Calculated properties

Bi3GaS6 (space group Cmc21) / r2SCAN and r2SCAN+rVV10 (remark: signs depend on the cell's orientation) / ionic Pockels tensor component r42^ion -9.15 pm/V / ionic Pockels tensor component r23^ion -5.17 pm/V / ionic Pockels tensor component r33^ion 3.72 pm/V / ionic Pockels tensor component r51^ion -4.11 pm/V / ionic Pockels tensor component r13^ion -3.23 pm/V
As1 Ga1 S1 Zn1 (space group R3m, rhombohedral) / r²SCAN (remark: signs depend on the cell's orientation) / ionic Pockels tensor component r33^ion -0.67 pm/V / ionic Pockels tensor component r22^ion 0.26 pm/V / ionic Pockels tensor component r51^ion -0.06 pm/V / ionic Pockels tensor component r13^ion -0.07 pm/V
MgGe(SO4)3 (space group R3c) / r²SCAN (remark: signs depend on the cell's orientation) / ionic Pockels tensor component r33^ion -0.09 pm/V / ionic Pockels tensor component r51^ion -0.42 pm/V / ionic Pockels tensor component r22^ion 0.09 pm/V / ionic Pockels tensor component r13^ion 0.16 pm/V
Be(OH)₂ (beryllium hydroxide) (space group P2₁2₁2₁, orthorhombic) / r²SCAN (remark: signs depend on the cell's orientation) / ionic Pockels tensor component r63^ion 0.37 pm/V / ionic Pockels tensor component r41^ion 0.26 pm/V / ionic Pockels tensor component r52^ion 0.22 pm/V
tetragonal spinel lithium zinc niobate / r²SCAN (remark: signs depend on the cell's orientation) / ionic Pockels tensor component r41^ion 0.46 pm/V
Au2 F8 Sr1 (space group I422, tetragonal) / r²SCAN (remark: signs depend on the cell's orientation) / ionic Pockels tensor component r41^ion -0.62 pm/V
chalcopyrite cadmium silicon arsenide (space group I4̄2d, tetragonal) / r²SCAN (remark: signs depend on the cell's orientation) / ionic Pockels tensor component r63^ion 0.07 pm/V / ionic Pockels tensor component r41^ion 0.38 pm/V
As4 Ge1 S8 (space group F4̄3m, cubic) / r²SCAN (remark: signs depend on the cell's orientation) / ionic Pockels tensor component r41^ion 2.55 pm/V
Hf2ZrPt4Sb4 (space group I-42m) / r²SCAN (remark: signs depend on the cell's orientation) / ionic Pockels tensor component r41^ion -0.62 pm/V / ionic Pockels tensor component r63^ion -0.59 pm/V
As1 Ge1 P1 (space group C2, monoclinic) / r2SCAN and r2SCAN+rVV10 (remark: signs depend on the cell's orientation) / ionic Pockels tensor component r32^ion -0.16 pm/V / ionic Pockels tensor component r43^ion -0.08 pm/V / ionic Pockels tensor component r61^ion 0.39 pm/V / ionic Pockels tensor component r52^ion -0.33 pm/V / ionic Pockels tensor component r12^ion 0.11 pm/V / ionic Pockels tensor component r63^ion -0.18 pm/V
Ba5 O14 Sc6 (space group Cmc2₁, orthorhombic) / r²SCAN (remark: signs depend on the cell's orientation) / ionic Pockels tensor component r42^ion 1.67 pm/V / ionic Pockels tensor component r13^ion -0.94 pm/V / ionic Pockels tensor component r51^ion -0.40 pm/V / ionic Pockels tensor component r23^ion 0.40 pm/V / ionic Pockels tensor component r33^ion -0.43 pm/V
CdZnSi2P4 (space group I-4) / r²SCAN (remark: signs depend on the cell's orientation) / ionic Pockels tensor component r41^ion 0.02 pm/V / ionic Pockels tensor component r63^ion 0.02 pm/V / ionic Pockels tensor component r51^ion 0.01 pm/V / ionic Pockels tensor component r13^ion 0.00 pm/V
minyulite (KAl₂(PO₄)₂(OH)·4H₂O) / r2SCAN and r2SCAN+rVV10 (remark: signs depend on the cell's orientation) / ionic Pockels tensor component r42^ion -2.32 pm/V / ionic Pockels tensor component r51^ion -1.23 pm/V / ionic Pockels tensor component r23^ion -0.68 pm/V / ionic Pockels tensor component r13^ion -0.81 pm/V / ionic Pockels tensor component r33^ion -0.47 pm/V
Mo1 S8 W3 (space group P6̄m2, hexagonal) / r2SCAN and r2SCAN+rVV10 (remark: signs depend on the cell's orientation) / ionic Pockels tensor component r22^ion 0.02 pm/V
BaMg2Al2N4 (space group Cm) / r²SCAN (remark: signs depend on the cell's orientation) / ionic Pockels tensor component r62^ion -1.23 pm/V / ionic Pockels tensor component r21^ion -0.70 pm/V / ionic Pockels tensor component r33^ion 0.86 pm/V / ionic Pockels tensor component r31^ion 0.46 pm/V / ionic Pockels tensor component r53^ion 0.30 pm/V / ionic Pockels tensor component r11^ion 0.01 pm/V
Pt1 Ru1 Sb2 Zr2 (space group I4̄2d, tetragonal) / r²SCAN (remark: signs depend on the cell's orientation) / ionic Pockels tensor component r63^ion 1.21 pm/V / ionic Pockels tensor component r41^ion 0.98 pm/V
Sr2ZnP2 (space group Cmc21) / r2SCAN and r2SCAN+rVV10 (remark: signs depend on the cell's orientation) / ionic Pockels tensor component r13^ion 0.85 pm/V / ionic Pockels tensor component r23^ion 1.26 pm/V / ionic Pockels tensor component r42^ion -0.19 pm/V / ionic Pockels tensor component r33^ion -1.12 pm/V / ionic Pockels tensor component r51^ion 0.09 pm/V
Ge1 Hg1 Se1 (space group Pmn2₁, orthorhombic) / r2SCAN and r2SCAN+rVV10 (remark: signs depend on the cell's orientation) / ionic Pockels tensor component r33^ion 7.16 pm/V / ionic Pockels tensor component r13^ion 2.45 pm/V / ionic Pockels tensor component r23^ion 0.61 pm/V / ionic Pockels tensor component r42^ion 0.22 pm/V / ionic Pockels tensor component r51^ion -0.30 pm/V
Pb₄Zr₃TiO₁₂ (PZT 75/25) (space group P1, triclinic) / r²SCAN (remark: signs depend on the cell's orientation) / ionic Pockels tensor component r22^ion 14.0 pm/V / ionic Pockels tensor component r61^ion 11.4 pm/V / ionic Pockels tensor component r33^ion -11.2 pm/V / ionic Pockels tensor component r12^ion 8.22 pm/V / ionic Pockels tensor component r11^ion 6.02 pm/V / ionic Pockels tensor component r32^ion 5.31 pm/V
langasite-type STGS / r²SCAN (remark: signs depend on the cell's orientation) / ionic Pockels tensor component r11^ion 0.03 pm/V / ionic Pockels tensor component r41^ion -0.30 pm/V
ZrSnSe4 (space group Imm2) / r2SCAN and r2SCAN+rVV10 (remark: signs depend on the cell's orientation) / ionic Pockels tensor component r51^ion 5.83 pm/V / ionic Pockels tensor component r33^ion 4.43 pm/V / ionic Pockels tensor component r23^ion 0.47 pm/V / ionic Pockels tensor component r13^ion 0.79 pm/V / ionic Pockels tensor component r42^ion -3.71 pm/V
As2 Ba1 Mg1 Sr1 (space group Cmc2₁, orthorhombic) / r2SCAN and r2SCAN+rVV10 (remark: signs depend on the cell's orientation) / ionic Pockels tensor component r33^ion -2.39 pm/V / ionic Pockels tensor component r23^ion 1.27 pm/V / ionic Pockels tensor component r42^ion 0.62 pm/V / ionic Pockels tensor component r13^ion 0.22 pm/V / ionic Pockels tensor component r51^ion -0.02 pm/V
HfTiO₄ (hafnium titanate) (space group P2₁2₁2, orthorhombic) / r²SCAN (remark: signs depend on the cell's orientation) / ionic Pockels tensor component r41^ion 10.5 pm/V / ionic Pockels tensor component r52^ion 8.99 pm/V / ionic Pockels tensor component r63^ion 0.64 pm/V
AlPSe4 (space group P-42c) / r2SCAN and r2SCAN+rVV10 (remark: signs depend on the cell's orientation) / ionic Pockels tensor component r41^ion -1.33 pm/V / ionic Pockels tensor component r63^ion -0.44 pm/V
B6 Ba3 H2 O13 (space group Pc, monoclinic) / r²SCAN (remark: signs depend on the cell's orientation) / ionic Pockels tensor component r31^ion -0.52 pm/V / ionic Pockels tensor component r53^ion -0.52 pm/V / ionic Pockels tensor component r33^ion -0.39 pm/V / ionic Pockels tensor component r42^ion 0.45 pm/V / ionic Pockels tensor component r21^ion 0.31 pm/V / ionic Pockels tensor component r11^ion 0.00 pm/V
SnNb2O6 (space group R3m) / r²SCAN (remark: signs depend on the cell's orientation) / ionic Pockels tensor component r51^ion -27.7 pm/V / ionic Pockels tensor component r33^ion -17.1 pm/V / ionic Pockels tensor component r22^ion 5.34 pm/V / ionic Pockels tensor component r13^ion -4.10 pm/V
B1 O6 Sc3 (space group Cmc2₁, orthorhombic) / r²SCAN (remark: signs depend on the cell's orientation) / ionic Pockels tensor component r23^ion -1.77 pm/V / ionic Pockels tensor component r13^ion -0.87 pm/V / ionic Pockels tensor component r42^ion -0.53 pm/V / ionic Pockels tensor component r51^ion -0.47 pm/V / ionic Pockels tensor component r33^ion -0.07 pm/V
Cd2 Hg1 Mg1 S4 (space group I4̄2m, tetragonal) / r2SCAN and r2SCAN+rVV10 (remark: signs depend on the cell's orientation) / ionic Pockels tensor component r63^ion -3.16 pm/V / ionic Pockels tensor component r41^ion -1.85 pm/V
Ca2 Ga1 O5 Rh1 (space group Cmc2₁, orthorhombic) / r²SCAN (remark: signs depend on the cell's orientation) / ionic Pockels tensor component r33^ion 1.62 pm/V / ionic Pockels tensor component r42^ion -0.34 pm/V / ionic Pockels tensor component r51^ion 0.05 pm/V / ionic Pockels tensor component r13^ion 0.08 pm/V / ionic Pockels tensor component r23^ion 0.10 pm/V
chalcopyrite zinc germanium nitride / r²SCAN (remark: signs depend on the cell's orientation) / ionic Pockels tensor component r63^ion 0.34 pm/V / ionic Pockels tensor component r41^ion 0.34 pm/V
SrBr₂·6H₂O (space group P321, trigonal) / r2SCAN and r2SCAN+rVV10 (remark: signs depend on the cell's orientation) / ionic Pockels tensor component r11^ion -0.58 pm/V / ionic Pockels tensor component r41^ion -0.64 pm/V
Sr2SnSeS3 (space group Ama2) / r2SCAN and r2SCAN+rVV10 (remark: signs depend on the cell's orientation) / ionic Pockels tensor component r42^ion 0.84 pm/V / ionic Pockels tensor component r23^ion 0.11 pm/V / ionic Pockels tensor component r13^ion -0.72 pm/V / ionic Pockels tensor component r51^ion 0.08 pm/V / ionic Pockels tensor component r33^ion 0.54 pm/V